(11-20)-oriented BaPdSbO₆ surface (P312), 10.5 Å film
functional: DFT (PBEsol)
remark: doubtful: the gap is so narrow that the bands may be crossed or inverted
theoretical energy band gap: 0.0 eV

V5W3 (Cmmm)
functional: HISS
density of states within about 0.4 eV of the Fermi energy: 0.749 states/eV per atom
G_Hill: 72.49 GPa
VRH-averaged elastic modulus E: 198.7 GPa
VRH Poisson's ratio: 0.370
speed of sound (longitudinal, polycrystalline): 5.439 km s⁻¹
vt (polycrystal): 2.467 km s⁻¹

(0 1 0)-oriented AgZnGaTe₃ surface (Cm), 4.3 Å film
functional: mTASK
E_vac − E_CBM: 2.5 eV

La₂ZnN₂ (I4/mmm)
functional: r2SCAN meta-GGA
density of states within about 0.4 eV of the Fermi energy: 0.327 states/eV per atom

MgZrPdAg (F-43m), neutral magnesium-on-zirconium antisite (Mg_Zr), 32-atom cell, from the pure elements
functional: HSE06 hybrid DFT
remark: doubtful: it includes the strain energy of another functional's geometry
defect formation enthalpy ΔHf: -0.2 eV

Ca₂YAl₉ (R-3m), neutral vacant aluminum site (Vac_Al) (site 3 of 3), 48-atom cell
functional: r2SCAN meta-GGA
mean radial shift ⟨Δr⟩ of the defect's first neighbours (negative if inward): -0.075 Å
greatest distance moved by any host atom: 0.281 Å

InAlSe₂ (C2/c)
functional: HISS
theoretical smallest valence-to-conduction band gap at the same k-point: 1.519 eV

Mg₂MnCl₆, neutral manganese-on-magnesium antisite (Mn_Mg) in a sheet, 27-atom cell
functional: r²SCAN+rVV10
total spin magnetic moment of the cell: 20 Bohr magnetons
largest local magnetic moment (spin contribution): 4.562 Bohr magnetons